| crystal | space group | theory | volume per atom [A^3/atom] |
|---|---|---|---|
| Al$_2$Te$_3$ | Cc | r2SCAN+rVV10 | 31.9 |
| Re$_2$Ru$_3$Os$_3$Ir$_4$ | Amm2 | r2SCAN | 14.0 |
| Al$_2$SnO$_5$ | P$\bar{3}$m1 | r2SCAN+rVV10 | 12.2 |
| Ir$_2$WO$_7$ | Pmmm | r2SCAN+rVV10 | 13.3 |